With vdW-DF-C09, we obtain for the (11-20) surface of MgLaNi2Ga2 in P-3m1 (6.3 Å film) a work function φ of 3.64 eV.
With AM05, we obtain for a nitrogen-for-oxygen substitution (next to 1 Mn and 2 Ti) in monoclinic TiMnO₄ in #14 (1 in 24) (remark: doubtful: it includes the strain energy of another functional's geometry) an energy of substitution of 3.94 eV.
Calculations on a neutral arsenic-on-aluminum antisite defect (site 4 of 6) in orthorhombic Al₆P₂As₃Sb in #25 (24-atom cell, from the pure elements) with HSE06 (remark: doubtful: it includes the strain energy of another functional's geometry) yield a formation enthalpy of 2.91 eV.
Calculations on tetragonal Ti₅Pd in #123 with r2SCAN+SOC yield a mean density of states in a window of roughly ±0.4 eV centred on E_F of 1.195 states/eV per atom.
With MACE-MPA-0 (machine-learned potential), we obtain for cubic TiMnRhCo in #216 a cell volume per atom of 13.8 A^3/atom.
Calculations on an yttrium-for-tungsten substitution in D019 WIr₃ (1 in 6) with r2SCAN yield an a-axis lattice constant of 5.538 angstrom, a lattice constant c of 4.436 angstrom, an average bond length at the dopant site (12 nearest neighbors) of 2.818 angstrom and a lattice volume change on a per-atom basis of 1.994 %.
Calculations on a neutral Co vacancy in Hf2CoCu3Al2 in P3m1 (32-atom cell, from the pure elements) with PET-OMat-S (machine-learned potential) yield a formation enthalpy of 1.74 eV.
With r2SCAN, we obtain for cubic Mn₂₃C₆ in #225 (remark: doubtful) a mean density of states in a window of roughly ±0.4 eV centred on E_F of 0.699 states/eV per atom, a spin polarization near the Fermi level of 6.26 % and a highest spin moment of any atom of 3.490 μB.